Compound & Space group & System & experimental value & Method & Remark & Result \\
\hline
(100)-oriented tetragonal HfWTe$_8$ surface & P422, tetragonal & 19.8 Å thick film & - & RPBE & - & surface energy 0.10 J/m² \\
(100)-oriented orthorhombic ordered Cd$_{0.2}$Zn$_{0.8}$S$_{0.2}$Se$_{0.8}$ surface & Imm2, orthorhombic & 8.0 Å thick film & - & Stillinger-Weber (force field) & - & surface energy 0.94 J/m² \\
(11-20)-oriented rhombohedral PbSiGe$_2$ surface & R3m, rhombohedral & 10.4 Å thick film & - & LDA & - & density of states within about 0.2 eV of the Fermi level 0.269 states/eV per atom \\
hexagonal Ti$_2$Ga & P6$_3$/mmc, hexagonal & Sn atom occupying a Ga lattice site, sublattice concentration 1/12 & - & PET-OMat-S (machine-learned potential) & - & substitution energy 0.33 eV \\
(11-20)-oriented rhombohedral ordered Ta$_{0.5}$Nb$_{0.5}$C surface & R-3m, rhombohedral & 7.9 Å thick film & - & r²SCAN & - & density of states within about 0.2 eV of the Fermi level 0.422 states/eV per atom \\
tetragonal gadolinium oxybromide & - & S atom occupying a Br lattice site, sublattice concentration 1/8 & - & PBE & - & lattice constant a 3.903 Å; lattice constant c 8.969 Å; mean distance from the doped site to its 18 nearest neighbours 3.746 Å; change in volume per atom -1.702 % \\
BiScSeTe$_2$ & - & neutral Te vacancy defect (next to 1 Bi and 2 Sc) in a sheet, 20-atom supercell, elemental reference states & - & PBE & doubtful: it includes the strain energy of another functional's geometry & defect formation energy 1.98 eV \\
orthorhombic PdNiSi$_2$ & Pmmn, orthorhombic & - & - & r²SCAN & - & lattice constant a 3.241 Å; lattice constant b 3.282 Å; lattice constant c 9.676 Å; density 7.140 g/cm³; mean distance to the nearest neighbour 2.363 Å; shortest distance between two atoms 2.274 Å \\
(100)-oriented B19 WIr surface & - & 8.9 Å thick film & - & PET-MAD-S 1.6 (machine-learned potential) & - & surface energy 2.90 J/m² \\
(001)-oriented tetragonal ordered Ge$_{0.5}$Si$_{0.5}$O$_2$ surface & P-42$_1$m, tetragonal & 16.7 Å thick film & - & CHGNet 0.3.0+D3(BJ) (machine-learned potential) & - & surface energy 2.14 J/m² \\
β-zirconium nitride chloride & - & freestanding sheet, 1 monolayer & - & LDA (VWN) & - & hole mass (harmonic mean over directions) 3.539 m_e \\
cubic WOs$_2$Al & Fm-3m, cubic & Si atom occupying an Al lattice site, sublattice concentration 1/8 & - & optB86b-vdW & - & density of states within about 0.4 eV of the Fermi level 0.596 states/eV per atom \\
monoclinic Sc$_5$GaN$_6$ & C2/m, monoclinic & - & - & PBE & - & shortest distance between two atoms 2.214 Å \\
(0001)-oriented beta-silicon nitride surface & P6$_3$/m, hexagonal & 5.8 Å thick film & Si3N4 (phase not stated): mean surface energy = 1.8 J/m² (clean powder surface) & PBE & doubtful: it includes the strain energy of another functional's geometry & surface energy 2.62 J/m² \\
(110)-oriented silicon surface & - & slab thickness 3.8 Å, H-passivated & - & revTPSS & doubtful: it includes the strain energy of another functional's geometry & surface energy relative to the bulk and H2 molecules 0.078 J/m² \\
trigonal YScGaN$_3$ & P3m1, trigonal & Zn atom occupying a Ga lattice site, sublattice concentration 1/4 & - & PBE & doubtful: it includes the strain energy of another functional's geometry & substitution energy 1.39 eV \\